{"formula": "TaNa3Se4", "sg": "I-42m, tetragonal", "xc": "PBEsol", "G_VRH [GPa]": 3.71, "aggregate Young's modulus Y (VRH) [GPa]": 10.48, "single-crystal elastic constant C11 [GPa]": 26.79, "single-crystal elastic constant C12 [GPa]": 17.50, "single-crystal elastic constant C13 [GPa]": 17.40}
{"formula": "ZnPt2Ca2", "sg": "Immm, orthorhombic", "xc": "LDA", "electronic DOS in a window of about ±0.2 eV centered on the Fermi energy [states/eV per atom]": 0.410}
{"formula": "GeSi6C3", "sg": "R3m, rhombohedral", "xc": "r²SCAN+rVV10", "formation energy per atom [eV/atom]": 0.23}
{"formula": "SnGeSi4N8", "sg": "Pm", "case": "-1% uniaxial strain along [100]", "xc": "r2SCAN", "lattice parameter a [Å]": 7.744, "cell parameter along the b axis [Å]": 3.016, "unit cell dimension c [Å]": 7.913, "D_calc [g cm⁻³]": 4.266, "⟨dNN⟩ [Å]": 1.756, "minimum first-shell distance around Sn [Å]": 1.942}